Computed values

DFT-PBEsol run on boundary diffusion of Al along the Σ13 (510)[001] symmetric tilt GB in body-centered cubic Mo (remark: the same calculation in r2SCAN missed its lab check; may depend on the cell's width) finished: minimum activation energy over directions, referenced to bulk diffusion = -1.67 eV, lowest grain-boundary diffusion activation energy relative to bulk, including the segregation energy = -1.93 eV
RPBE run on grain-boundary diffusion of Ru in the fcc Rh Σ5 (001) twist boundary (remark: the same calculation in r2SCAN missed its lab check; may depend on the cell's width; not relaxed in its magnetic state) finished: minimum activation energy over directions, referenced to bulk diffusion = -1.86 eV, lowest grain-boundary diffusion activation energy relative to bulk, including the segregation energy = -1.92 eV
DFT-PBEsol run on O interface diffusion at the Mo(110) ∥ Ru(0001) CSL interface, CSL-type match of 15:16 surface cells, in-plane rotation 24.7°, Ru strain 3% and 0.9% (remark: the same calculation in r2SCAN missed its lab check; an idealized interface; the path in the bulk is nearly flat, and its top is unsure) finished: minimum activation energy over directions, referenced to bulk diffusion = 0.80 eV, lowest grain-boundary diffusion activation energy relative to bulk, including the segregation energy = -0.23 eV
RPBE run on interfacial diffusion of F at the Rh(111)/α-Al₂O₃(0001) coincidence interface with Al termination, coincidence-site match of 3:1 surface cells, θ = 30°, Al₂O₃ strain -2.2%, -2.2% (remark: the same calculation in r2SCAN missed its lab check; an idealized interface; some host atoms leave their sites in the lowest form; the cell's two interfaces act on each other across the thin layer) finished: minimum activation energy over directions, referenced to bulk diffusion = -0.29 eV, lowest grain-boundary diffusion activation energy relative to bulk, including the segregation energy = -2.97 eV
DFT-r2SCAN run on Bi diffusion along the Σ5 (210)[001] symmetric tilt grain boundary in fcc Cu (remark: this method missed its lab check; may depend on the cell's width) finished: minimum activation energy over directions, referenced to bulk diffusion = 0.18 eV, lowest grain-boundary diffusion activation energy relative to bulk, including the segregation energy = -1.64 eV
DFT-r2SCAN run on Mg transport along the Σ7 symmetric tilt grain boundary of fcc Al (boundary plane (321), tilt axis [1̄11]) (remark: this method missed its lab check; may depend on the cell's width) finished: minimum activation energy over directions, referenced to bulk diffusion = -0.20 eV, lowest grain-boundary diffusion activation energy relative to bulk, including the segregation energy = -0.59 eV
DFT-PBEsol run on W diffusion along the coincidence-site-lattice interface between Cu(111) and β-Si₃N₄(0001), coincidence-site match of 9:1 surface cells, θ = 0°, Si₃N₄ strain -0.3%, -0.3% (remark: the same calculation in r2SCAN missed its lab check; an idealized interface; may depend on the cell's width) finished: minimum activation energy over directions, referenced to bulk diffusion = -0.29 eV, lowest grain-boundary diffusion activation energy relative to bulk, including the segregation energy = -0.78 eV
RPBE run on Co grain-boundary diffusion in the (101̄2)[12̄10] symmetric tilt GB of HCP Ru (remark: the same calculation in r2SCAN missed its lab check; may depend on the cell's width) finished: minimum activation energy over directions, referenced to bulk diffusion = -0.94 eV, lowest grain-boundary diffusion activation energy relative to bulk, including the segregation energy = -1.40 eV